DFT results

formula  method  computed least direct gap [eV]  density [g/cm³]  energy above competing phases [meV/atom]
LiNbO3-type magnesium metastannate  r2SCANh  4.27  5.76  6